Computed values

Sr3Ni2 (Cmmm) by r²SCAN => reflectance at 450 nm 51 %, reflectance at 550 nm 50 %, reflectance at 633 nm 48 %, reflectance at 650 nm 48 %
orthorhombic La₃Ni₄ (Immm, No. 71) by r²SCAN => reflectance at 450 nm 56 %, reflectance at 550 nm 60 %, reflectance at 633 nm 61 %, reflectance at 650 nm 62 %
cubic V₃Sn (Pm3̄n, No. 223) by r²SCAN => reflectance at 450 nm 53 %, reflectance at 550 nm 56 %, reflectance at 633 nm 53 %, reflectance at 650 nm 53 %
HfZrAl2 (P4/mmm) by r²SCAN => reflectance at 450 nm 46 %, reflectance at 550 nm 47 %, reflectance at 633 nm 50 %, reflectance at 650 nm 50 %
triclinic Tl₃AuO₆ (P1̄, No. 2) by r²SCAN => reflectance at 450 nm 28 %, reflectance at 550 nm 27 %, reflectance at 633 nm 27 %, reflectance at 650 nm 27 %
orthorhombic ZrPt (Pnma, No. 62) by r²SCAN => reflectance at 450 nm 46 %, reflectance at 550 nm 51 %, reflectance at 633 nm 52 %, reflectance at 650 nm 52 %
tetragonal TiRu₅Ga₄ (P4/mmm, No. 123) by r²SCAN => reflectance at 450 nm 47 %, reflectance at 550 nm 43 %, reflectance at 633 nm 37 %, reflectance at 650 nm 38 %
tetragonal ScRh₂Ge₂ (I4/mmm, No. 139) by r²SCAN => reflectance at 450 nm 46 %, reflectance at 550 nm 50 %, reflectance at 633 nm 53 %, reflectance at 650 nm 52 %
orthorhombic ScWB₄ (Immm, No. 71) by r²SCAN => reflectance at 450 nm 51 %, reflectance at 550 nm 55 %, reflectance at 633 nm 49 %, reflectance at 650 nm 48 %
tetragonal PdCu₄Al₂ (I4/mmm, No. 139) by r²SCAN => reflectance at 450 nm 45 %, reflectance at 550 nm 65 %, reflectance at 633 nm 78 %, reflectance at 650 nm 80 %
tetragonal NiIrO₄ (I4₁md, No. 109) by r²SCAN+U => reflectance at 450 nm 34 %, reflectance at 550 nm 41 %, reflectance at 633 nm 43 %, reflectance at 650 nm 45 %
rhombohedral Sc₄Ni₂PdIn (R3̄m, No. 166) by r²SCAN => reflectance at 450 nm 42 %, reflectance at 550 nm 42 %, reflectance at 633 nm 40 %, reflectance at 650 nm 40 %
orthorhombic Zr₆CoNi (Amm2, No. 38) by r²SCAN => reflectance at 450 nm 56 %, reflectance at 550 nm 60 %, reflectance at 633 nm 60 %, reflectance at 650 nm 60 %
tetragonal Ba₅SnGe₂ (I4/mcm, No. 140) by r²SCAN => reflectance at 450 nm 37 %, reflectance at 550 nm 46 %, reflectance at 633 nm 43 %, reflectance at 650 nm 43 %
HfPdCuAl (P-6m2) by r²SCAN => reflectance at 450 nm 44 %, reflectance at 550 nm 46 %, reflectance at 633 nm 44 %, reflectance at 650 nm 44 %
rhombohedral Sc₄RhCu₂Al (R3̄m, No. 166) by r²SCAN => reflectance at 450 nm 43 %, reflectance at 550 nm 45 %, reflectance at 633 nm 49 %, reflectance at 650 nm 50 %